DFT results

Ga4As2BiP (I-4), +0.8% equibiaxial strain in (110) by AM05 -> cell volume per atom 24.9 A^3/atom
Ni6Ru3WMo2 (C2/m) by PET-OMat-S (machine-learned potential) -> cell volume per atom 12.7 A^3/atom
ZnCdMg2O4 (P-4m2), uniaxial strain ε = +1% along [001] by BLYP -> cell volume per atom 13.7 A^3/atom
In3AlP2As2 (C2) by r2SCAN -> cell volume per atom 25.6 A^3/atom
Ti2MgO4 (Fd-3m), +3% equibiaxial strain in (110) by TM -> cell volume per atom 11.2 A^3/atom
In2SeI4 (I4/mmm) by HSE06 -> cell volume per atom 42.5 A^3/atom
Rh6AlHf2Sc3 (Immm) by SevenNet-l3i5 (machine-learned potential) (remark: doubtful: it relaxed to a cell whose proportions differ from the given one's by over 8%) -> cell volume per atom 16.6 A^3/atom
Sr2Mg2SiGe (Pmc21) by r2SCAN -> cell volume per atom 25.6 A^3/atom